DFT results

DD-PBE0 on HSE06 geometries run on 3C-SiC [F-43m], Ag replacing Si (Ag_Si), 3C polytype, charge 0, spin 3/2, about Td symmetry, nucleus: C with 3 Si at 1.85 Å and 1 Ag at 2.14 Å, 2.14 Å from the atom with the most spin, mean of 4 alike finished: isotropic HFCC for ¹³C = 12.7 MHz, axial component b of the carbon-13 hyperfine tensor (A∥ = a + 2b) = 12.3 MHz, Voronoi atomic spin population ρ = 0.425 electrons